Computed values

crystal; space group; case; theory; remark; defect formation energy [eV]
orthorhombic SnSi3O8; Immm, #71; neutral Si vacancy (site 1 of 2), 48-site supercell, all Δμ = 0 relative to the elemental phases; SevenNet-0+D3(BJ) (machine-learned potential); -; 13.22
Mg5Cd; C2/m; neutral Cd interstitial, 36-atom cell, Mg-rich; PET-OMat-S (machine-learned potential); -; 1.82
tetragonal InSc2YN4; I-4m2, #119; neutral Sc vacancy (site 1 of 2), 40-atom supercell at -0.75% equibiaxial strain parallel to (001), pure elements as reservoirs; PBEsol; -; 8.77
trigonal GaIn2As2Sb; P3m1, #156; neutral antisite As on the Sb sublattice, 24-site supercell, all Δμ = 0 relative to the elemental phases; PBEsol; -; -0.43
trigonal AlGaN2; P3m1, #156; neutral Li interstitial defect, 36-site supercell, all Δμ = 0 relative to the elemental phases; PBEsol; doubtful: it includes the strain energy of another functional's geometry; 2.95
hexagonal WSi2; P6_222, #180; neutral H interstitial defect, supercell of 27 atoms, under tungsten-rich conditions; PBEsol; doubtful: it includes the strain energy of another functional's geometry; 1.90
WMoS2Se2; P3m1; neutral Se vacancy (next to 3 W), 24-atom cell, from the pure elements; PBE+D3(BJ); -; 2.95
monoclinic Zr4HfCN4; Cm, #8; neutral N vacancy (site 4 of 4), 30-site supercell, all Δμ = 0 relative to the elemental phases; PBE; -; 3.18
TiP-type ZrAs; -; neutral Zr vacancy, supercell of 32 atoms, under arsenic-rich conditions; PBE; -; 0.51
GaP; R-3m; neutral F interstitial, 28-atom cell, P-rich; PBE; doubtful: it includes the strain energy of another functional's geometry; -1.44
orthorhombic CuNbZrLi; Pmm2, #25; neutral antisite Nb on the Li sublattice (next to 2 Cu, 2 Li, 6 Nb and 1 Zr), 32-site supercell, all Δμ = 0 relative to the elemental phases; PBE; -; 0.34
hexagonal In5Ta6; P6_3/mmc, #194; neutral In vacancy (next to 9 Ta), supercell of 44 atoms, under tantalum-rich conditions; r2SCAN; doubtful: it includes the strain energy of another functional's geometry; 3.92